DFT results

Ni<sub>2</sub>PdCu (P4/mmm, #123) by r2SCAN => elastic stiffness constant C<sub>11</sub> 250 GPa, elastic stiffness constant C<sub>12</sub> 169 GPa, elastic stiffness constant C<sub>13</sub> 156 GPa, elastic stiffness constant C<sub>33</sub> 237 GPa, elastic stiffness constant C<sub>44</sub> 106 GPa, elastic stiffness constant C<sub>66</sub> 113 GPa
BaCa(BO<sub>3</sub>)F (Cm, #8) by r2SCAN => mean Bader effective charge Q<sub>B</sub> of Ba 1.66 e, mean Bader effective charge Q<sub>B</sub> of Ca 1.61 e, mean Bader effective charge Q<sub>B</sub> of B 2.39 e, mean Bader effective charge Q<sub>B</sub> of O -1.60 e, mean Bader effective charge Q<sub>B</sub> of F -0.85 e
K2AgGaF6 (Fm-3m) by r2SCAN => mean Bader atomic volume of potassium 20.2 Å3, mean Bader atomic volume of silver 18.1 Å3, mean Bader atomic volume of gallium 6.4 Å3, mean Bader atomic volume of fluorine 14.9 Å3
Gd<sub>2</sub>Hf<sub>2</sub>O<sub>7</sub> (C2/m, #12) by HSE06 => calculated band-gap energy 5.72 eV
Zr4SnC2Te (P-6m2) by r2SCAN => reflectance at 450 nm 42 %, reflectance at 550 nm 47 %, reflectance at 633 nm 47 %, reflectance at 650 nm 48 %
K3CeBi3S8 (R-3m) by r2SCAN+rVV10 shifted to the HSE06 gap => ordinary-ray index of refraction at a wavelength of 589 nm 2.81, refractive index for 589 nm light polarised parallel to the c-axis 2.44
Zr<sub>6</sub>CoNi (I4/mmm, #139) by r2SCAN => interband contribution to ε<sub>2</sub> at 0.5 eV 105, interband contribution to ε<sub>2</sub> at 0.75 eV 76, interband contribution to ε<sub>2</sub> at 1 eV 51, interband contribution to ε<sub>2</sub> at 1.25 eV 38, interband contribution to ε<sub>2</sub> at 1.5 eV 32, interband contribution to ε<sub>2</sub> at 2 eV 22
HfTa<sub>3</sub>Co<sub>2</sub> (Fmm2, #42) by r2SCAN => V<sub>zz</sub>(Hf) 20.2 ×10²¹ V/m², EFG asymmetry (Hf) 0.43, magnitude of C<sub>Q</sub>(Hf) 1647 MHz, Hf NQR frequency ν<sub>NQR</sub> (highest line) 346 MHz, V<sub>zz</sub>(Co) 1.11 ×10²¹ V/m², EFG asymmetry (Co) 0.55
Hf2Ti (Pnma) by r2SCAN => ρλ along the worst axis 26.2 ×10⁻¹⁶ Ω m²
Na3LiPu3S8 (R-3m) by HSE06 => calculated band-gap energy 1.42 eV
GdCu<sub>2</sub>Si<sub>2</sub> (I4/mmm, #139) by r2SCAN => V<sub>zz</sub>(Gd) 2.97 ×10²¹ V/m², EFG asymmetry (Gd) 0.00, magnitude of C<sub>Q</sub>(Gd) 91.2 MHz, Gd NQR frequency ν<sub>NQR</sub> (highest line) 45.6 MHz, V<sub>zz</sub>(Cu) -1.46 ×10²¹ V/m², EFG asymmetry (Cu) 0.01
CeV<sub>2</sub>Al<sub>20</sub> (Fd-3m, #227) by r2SCAN => incompressibility 102 GPa
ordered CdGeAs<sub>0.5</sub>P<sub>1.5</sub> (C2, #5) by r2SCAN => V<sub>zz</sub>(Cd) 5.49 ×10²¹ V/m², EFG asymmetry (Cd) 0.20, V<sub>zz</sub>(Ge) 0.33 ×10²¹ V/m², EFG asymmetry (Ge) 0.92, magnitude of C<sub>Q</sub>(Ge) 1.56 MHz, Ge NQR frequency ν<sub>NQR</sub> (highest line) 0.241 MHz
Sr2MgAg (P4/mmm) by r2SCAN => ρλ along the worst axis 16.1 ×10⁻¹⁶ Ω m²
BaSeF (C2/m, #12) by r2SCAN+rVV10 => V<sub>zz</sub>(F) -0.53 ×10²¹ V/m², EFG asymmetry (F) 0.03
RbNiInBr6 (P312) by r2SCAN+U+rVV10 shifted to the HSE06 gap => refractive index n (λ → ∞) 1.84, ε<sub>inf</sub> 3.40, refractive index at a wavelength of 589 nm 1.90, static electronic birefringence 0.038, Δn(589 nm) 0.049, Abbe number 22